At the r2SCAN+rVV10 shifted to the HSE06 gap level, SnHgTl2Te4 in I-42m, tetragonal shows a calculated offset of the absorption onset above the band gap of 0.56 eV, a photon energy at which the direct absorption coefficient reaches 10 μm⁻¹ of 1.63 eV, a direct-transition absorption coefficient α(589 nm) of 27 per μm and a maximum theoretical PV efficiency for a 0.5-micrometer-thick absorber (direct absorption only) of 8.5 %.